Calculated properties

Sr₂Pb₂O₃S (Fmm2) by HSE06@PBE -> calculated largest energy gap near the Fermi level 1.306 eV, calculated highest occupied to lowest unoccupied eigenvalue gap 1.306 eV
Ga₃AlSb₂As₂ (P4̄m2), Zn_Ga center (next to 4 As), 16.7% Zn-doped by DFT-PBEsol -> calculated largest energy gap near the Fermi level 0.360 eV, calculated highest occupied to lowest unoccupied eigenvalue gap 0.000 eV
TlAlF₄ (I4/mcm), Ge_Al center, substituted fraction x = 1/4 by HSE06@PBE -> calculated largest energy gap near the Fermi level 2.793 eV, calculated highest occupied to lowest unoccupied eigenvalue gap 1.376 eV, total spin moment ms of the cell 1 Bohr magnetons, maximum site-projected spin moment 0.303 Bohr magnetons
Zn₄SSeTe₂ (Cm), neutral Zn_S center, 32 atoms per supercell by HSE06@PBE (remark: doubtful) -> calculated largest energy gap near the Fermi level 1.069 eV, calculated highest occupied to lowest unoccupied eigenvalue gap 1.069 eV